At the r2SCAN level, the (310) surface of Cu2SiSe2S [Cmc21] (ending in Se (out of SiSe2S) over Cu, SiSeS (out of SiSe2S) and Cu) shows a surface energy of 0.27 J/m2.
At the r2SCAN level, the (010) surface of KCuZrSe3 [Cmcm] (ending in half a plane of K over 2 Se) shows a surface energy of 0.30 J/m2.
At the r2SCAN level, the (100) surface of Cd4BeS5 [I-4] (ending in Cd over S) shows a surface energy of 0.76 J/m2.
According to r²SCAN+rVV10, the hexagonal zinc telluride(11-20) surface [P6_3mc] (terminated by ZnTe over ZnTe) has a surface energy of 0.40 J/m2. Experimentally, ZnTe (F-43m) has a surface energy of 0.56 J/m² ((110) face, fracture energy, fracture experiments).
At the r2SCAN level, the (101) face of Ta2B (ditantalum boride) [I4/mcm] (terminated by Ta over B) shows a surface energy of 3.36 J/m2.
At the r2SCAN level, the Ni8GeSi7(01-1) surface [P-1] (terminated by Si over Ni, Si and Ni) shows a surface energy of 1.82 J/m2.
At the r2SCAN level, the (001) face of MoGe2 (molybdenum digermanide) [Pnma] (terminated by Ge over Ge and Mo) shows a surface energy of 1.70 J/m2.
At the r2SCAN level, the (001) face of AgCuS (silver copper sulfide) [Pnma] (terminated by S over Ag) shows a surface energy of 0.45 J/m2.
According to r2SCAN, the (100) surface of Y5Ta2O12 [C2/m] (ending in Y over Y and 2 O) has a surface energy of 1.63 J/m2.
At the r2SCAN level, the Ag2Cu2O3(112) surface [I4_1/amd] (terminated by half a plane of AgCuO2 over AgCuO) shows a surface energy of 0.95 J/m2.
According to r2SCAN, the w-indium nitride(11-20) surface (terminated by InN over InN) has a surface energy of 1.53 J/m2.
At the r2SCAN level, the long-period superstructure ε-Cu3Sn(110) surface (terminated by CuSn over 2 Cu, CuSn and 2 Cu) shows a surface energy of 1.12 J/m2.
At the r2SCAN level, the (100) face of CsLa(SO4)2 (cesium lanthanum sulfate) [P2_1/c] (terminated by Cs over 2 O) shows a surface energy of 0.23 J/m2.
At the r2SCAN level, the LaNiSn2(010) surface [Cmcm] (terminated by Sn over La) shows a surface energy of 1.12 J/m2.
According to r2SCAN, the BaPtAuSn2(100) surface [P4/nmm] (terminated by BaPtAuSn2 over BaPtAuSn2) has a surface energy of 0.76 J/m2.
At the r2SCAN level, the Ba2Cu2Cd2S5(100) surface [C2/m] (terminated by Ba over S) shows a surface energy of 0.53 J/m2.
At the r2SCAN level, the NaSr3NbO6(01-12) surface [R-3c] (terminated by half a plane of NaSr over O) shows a surface energy of 1.09 J/m2.
According to r2SCAN, the BiInO4(010) surface [P2/c] (terminated by 2 O over In) has a surface energy of 1.13 J/m2.
At the r2SCAN level, the PrRhGe3(100) surface [I4mm] (terminated by PrRhGe3 over PrRhGe3) shows a surface energy of 1.01 J/m2.
At the r2SCAN level, the (001) surface of HgZnS2 [P-4m2] (ending in half a plane of Hg over S) shows a surface energy of 0.31 J/m2.
According to r²SCAN+U, the Sr3Fe2WO9(110) surface [C2/m] (terminated by half a plane of Fe over O (out of SrO3), half a plane of Fe, SrO2 (out of SrO3), half a plane of Fe and SrO) has a surface energy of 1.25 J/m2.
According to r2SCAN, the (210) face of NaH (sodium hydride) [Fm-3m] (terminated by NaH over NaH) has a surface energy of 0.41 J/m2.
According to r2SCAN, the (10-10) face of BaSi2 (barium disilicide) [P6/mmm] (terminated by half a plane of Ba over Si) has a surface energy of 0.51 J/m2.
According to r2SCAN, the Heusler Ni2MnSb(100) surface [Fm-3m] (terminated by half a plane of MnSb over 2 Ni) has a surface energy of 1.42 J/m2.